Computed values

Crystal; System; Functional; Mean separation of the defect's phosphorus atom from 4 neighbouring oxygen atoms [Å]; Total spin moment m_spin [μ_B]
zircon-type hafnium(IV) silicate; P-Y pair (P_Si–Y_Hf), charge 0, C2v symmetry; r²SCAN; 1.537; 0